Computed values

Within r²SCAN molecular dynamics, one impact of a neutral 25 eV Ne atom on NH₂- and NH-containing a-Si₃N₄ in a rearranged atomic configuration (incident along the normal, on a line that passes 1.12 Å from N 4.2 Å below the top and 0.41 Å from Si 5.2 Å below the top, slab at 0 K, depths below the host's highest atom, negative above it) (remark: one trajectory, not a mean; a learned potential made the glass) is found to have a kinetic energy of the impinging particle at a simulation time of 0.8 fs of 24.99 eV, a kinetic energy of the impinging particle at a simulation time of 5 fs of 24.96 eV, a kinetic energy of the impinging particle at a simulation time of 9.3 fs of 24.91 eV, a kinetic energy of the impinging particle at a simulation time of 13.5 fs of 24.81 eV, a kinetic energy of the impinging particle at a simulation time of 17.7 fs of 24.65 eV and a kinetic energy of the impinging particle at a simulation time of 21.9 fs of 23.88 eV.
Within r²SCAN molecular dynamics, one impact of a neutral 25 eV Ar atom on chlorinated monoclinic HfO2(-111), with 2.3 terminal Cl and 6.9 bridging Cl per nm² (incident along the normal, aimed at a point 0.1 Å from the middle of the widest gap between the top atoms, on a line that passes 0.14 Å from O 0.6 Å below the top and 1.89 Å from Hf 0.1 Å below the top, slab at 0 K, at the moment of the greatest force on the projectile) (remark: the total energy wasn't well conserved; one trajectory, not a mean) is found to have an E_kin,proj of 7.17 eV.
One impact of a neutral 25 eV Ar atom on α-quartz SiO2(0001) with 9.7 geminal silanols per nm², after 6.3 exchanges per nm² of OH for Cl (incident along the normal, on a line that passes 1.52 Å from Cl 0.7 Å above the top and 1.33 Å from O 2.2 Å below the top, slab at 0 K, depths below the host's highest atom, negative above it) was studied in r²SCAN molecular dynamics (remark: one trajectory, not a mean), where its kinetic energy of the impinging particle at a simulation time of 39.4 fs equals 14.63 eV, its kinetic energy of the impinging particle at a simulation time of 46.9 fs equals 13.35 eV, its kinetic energy of the impinging particle at a simulation time of 57.4 fs equals 6.15 eV, its kinetic energy of the impinging particle at a simulation time of 99.4 fs equals 0.97 eV, its kinetic energy of the impinging particle at a simulation time of 259.9 fs equals 0.24 eV and its kinetic energy of the impinging particle at a simulation time of 393.4 fs equals 1.59 eV.
Within r²SCAN molecular dynamics, one impact of a neutral 5 eV H atom on initially clean buckled-dimer Si(100)-p(2×2) with 13.5 F atoms added per nm² (incident along the normal, aimed at a point 0.1 Å from the highest Si atom, on a line that passes 1.30 Å from F 0.8 Å above the top and 1.50 Å from F 0.6 Å above the top, slab at 0 K, depths below the host's highest atom, negative above it) (remark: one trajectory, not a mean) is found to have a kinetic energy of the impinging particle at a simulation time of 12.7 fs of 4.73 eV, a kinetic energy of the impinging particle at a simulation time of 14.8 fs of 4.60 eV, a kinetic energy of the impinging particle at a simulation time of 16.9 fs of 4.50 eV, a kinetic energy of the impinging particle at a simulation time of 19.1 fs of 4.48 eV, a kinetic energy of the impinging particle at a simulation time of 21.2 fs of 4.48 eV and a kinetic energy of the impinging particle at a simulation time of 23.4 fs of 4.47 eV.
One impact of a neutral 35 eV Ar atom on Cl:Si₀.₅Ge₀.₅(100)-2×1 with one terminal Cl on each of the two atoms of every dimer (incident along the normal, aimed at a point 0.1 Å from the middle of the widest gap between the top atoms, on a line that passes 1.85 Å from Ge 1.2 Å below the top and 0.23 Å from Ge 2.5 Å below the top, slab at 0 K, depths below the host's highest atom, negative above it) was studied in r²SCAN molecular dynamics (remark: one trajectory, not a mean), where its kinetic energy of the impinging particle at a simulation time of 234.2 fs equals 2.86 eV.
One impact of a neutral 25 eV F atom on MoS₂ monolayer (incident along the normal, on a line that passes 1.44 Å from S at the top and 1.89 Å from S at the top, slab at 0 K, depths below the host's highest atom, negative above it) was studied in r²SCAN molecular dynamics (remark: one trajectory, not a mean), where its kinetic energy of the impinging particle at a simulation time of 0.6 fs equals 25.45 eV, its kinetic energy of the impinging particle at a simulation time of 4.5 fs equals 25.67 eV, its kinetic energy of the impinging particle at a simulation time of 8.4 fs equals 25.85 eV, its kinetic energy of the impinging particle at a simulation time of 12.3 fs equals 25.01 eV, its kinetic energy of the impinging particle at a simulation time of 16.3 fs equals 21.14 eV and its kinetic energy of the impinging particle at a simulation time of 20.8 fs equals 17.95 eV.
Within r²SCAN molecular dynamics, one impact of a neutral 35 eV Ar atom on bare MgO(100) (incident along the normal, aimed at a point 0.1 Å from the highest Mg atom, on a line that passes 0.10 Å from Mg at the top and 0.09 Å from O 2.1 Å below the top, slab at 0 K, at the moment of the greatest force on the projectile) (remark: the total energy wasn't well conserved; one trajectory, not a mean) is found to have an E_kin,proj of 12.09 eV.
One impact of a neutral 15 eV Ar atom on molybdenum (110) with 0.5 monolayer of adsorbed oxygen in threefold hollow sites, forming a (2×1) superstructure (incident along the normal, aimed at a point 0.1 Å from the middle of the widest gap between the top atoms, on a line that passes 1.57 Å from Mo 0.1 Å below the top and 1.60 Å from Mo 0.1 Å below the top, slab at 0 K, depths below the host's highest atom, negative above it) was studied in r²SCAN molecular dynamics (remark: one trajectory, not a mean), where its kinetic energy of the impinging particle at a simulation time of 1.3 fs equals 15.03 eV, its kinetic energy of the impinging particle at a simulation time of 8.9 fs equals 14.98 eV, its kinetic energy of the impinging particle at a simulation time of 16.6 fs equals 14.58 eV, its kinetic energy of the impinging particle at a simulation time of 24.5 fs equals 13.12 eV, its kinetic energy of the impinging particle at a simulation time of 33.1 fs equals 8.60 eV and its kinetic energy of the impinging particle at a simulation time of 40 fs equals 3.26 eV.